First-principles data

| Crystal | Symmetry | Method | Result |
|---|---|---|---|
| monoclinic SbAsTe3 | C2/m | r2SCAN+rVV10 | nearest neighbours (As–Te) 2.66 Å; nearest neighbours (Sb–Te) 2.97 Å |
| cubic TiVTc2 | Fm-3m | r²SCAN | nearest neighbours (Ti–Tc) 2.64 Å; nearest neighbours (V–Tc) 2.64 Å |
| hexagonal ZrCu2 | P6/mmm | r²SCAN | nearest neighbours (Cu–Cu) 2.46 Å; nearest neighbours (Zr–Cu) 2.85 Å |
| tetragonal Na3Ba4Mg | P4/mmm | r²SCAN | nearest neighbours (Ba–Mg) 3.81 Å; nearest neighbours (Na–Ba) 4.08 Å |
| orthorhombic Sr3Ag4Sn4 | Immm | r²SCAN | nearest neighbours (Ag–Sn) 2.71 Å; nearest neighbours (Sr–Ag) 3.54 Å; nearest neighbours (Sr–Sn) 3.54 Å |
| monoclinic Pt2TiAl | C2/m | r²SCAN | nearest neighbours (Pt–Al) 2.58 Å; nearest neighbours (Ti–Ti) 2.60 Å |
| tetragonal Ni3Pd12Cu | P4/mmm | r²SCAN | nearest neighbours (Ni–Pd) 2.70 Å; nearest neighbours (Pd–Pd) 2.70 Å; nearest neighbours (Pd–Cu) 2.71 Å |
| trigonal CeYGeCl2 | P3m1 | r2SCAN+rVV10 | nearest neighbours (Y–Cl) 2.84 Å; nearest neighbours (Y–Ge) 2.90 Å; nearest neighbours (Ce–Cl) 2.91 Å |